Calculated properties

formula & symmetry & system & functional & calculated widest band gap in the vicinity of the Fermi level [eV] & calculated gap between the highest occupied and lowest unoccupied levels [eV] & experimental value \\
\hline
Ba$_{3}$Si$_{6}$N$_{2}$O$_{12}$ & #147 & substitutional As impurity at the N site, 1/4 substitution & WC & 3.636 & 3.636 & undoped Ba3Si6N2O12 (P-3): optical gap = 5.25 eV (powder, Tauc plot with exponent 1/2, diffuse reflectance) \\